Calculated properties

When the (100) PtTe5 surface (space group #10) (thickness t = 5.1 Å) is calculated with r2SCAN+SOC (remark: doubtful: it includes the strain energy of another functional's geometry), the surface energy is 0.29 J m-2.
When the (110) Ti5Co3Al2 surface (space group #123) (thickness t = 8.1 Å) is calculated with PET-OMat-S (machine-learned potential), the surface energy is 1.64 J m-2.
When the (001) surface of Hf4AuS8 (space group F-43m) (10.4 Å film) is calculated with HSE06 (remark: doubtful: it includes the strain energy of another functional's geometry), the surface energy is 0.31 J m-2.
We ran MACE-MPA-0 (machine-learned potential) on the (0001) NiSe surface (space group #176) (thickness t = 5.6 Å) and found that its surface energy is 0.34 J m-2.
We ran r2SCAN on the (100) Ca2Pd3Sb2 surface (space group #12) (thickness t = 14.9 Å) and found that its surface energy is 0.77 J m-2.
When the (010) Zr4BTe4 surface (space group #12) (thickness t = 3.7 Å) is calculated with HSE06 (remark: doubtful: it includes the strain energy of another functional's geometry), the surface energy is 0.91 J m-2.
When the (100) surface of Ga4AlAs5 (space group I-4) (13.5 Å film) is calculated with MACE-MPA-0 (machine-learned potential), the surface energy is 0.84 J m-2.
When the (010) CeCoC2 surface (space group #9) (thickness t = 7.8 Å) is calculated with r2SCAN+rVV10 (remark: doubtful: it includes the strain energy of another functional's geometry), the surface energy is 1.72 J m-2.
We ran r2SCAN on the (11-20) Ti4InC2P surface (space group #187) (thickness t = 4.7 Å) and found that its surface energy is 2.32 J m-2.
We ran r2SCAN+SOC on the (100) La2NBi surface (space group #129) (thickness t = 9.5 Å) (remark: doubtful: it includes the strain energy of another functional's geometry) and found that its surface energy is 0.83 J m-2.
We ran BLYP on the (110) surface of TaPt2 (space group Immm) (11.4 Å film) (remark: doubtful: it includes the strain energy of another functional's geometry) and found that its surface energy is 0.88 J m-2.
When the (100) ordered AlP0.8Sb0.2 surface (space group #82) (thickness t = 17.7 Å) is calculated with HSE06, the surface energy is 1.43 J m-2.
When the (11-20) K3Cl2I surface (space group #164) (thickness t = 4.6 Å) is calculated with MACE-MPA-0+D3(BJ) (machine-learned potential), the surface energy is 0.36 J m-2.
When the (101) Ga6Sn surface (space group #125) (thickness t = 7.1 Å) is calculated with HSE06 (remark: doubtful: it includes the strain energy of another functional's geometry), the surface energy is 0.49 J m-2.
We ran HSE06 on the (110) HfMoSi4 surface (space group #123) (thickness t = 9.1 Å) (remark: doubtful: it includes the strain energy of another functional's geometry) and found that its surface energy is 1.95 J m-2.
We ran SCAN+rVV10 on the (10-10) TiTaAl surface (space group #194) (thickness t = 15.8 Å) (remark: doubtful: it includes the strain energy of another functional's geometry) and found that its surface energy is 2.71 J m-2.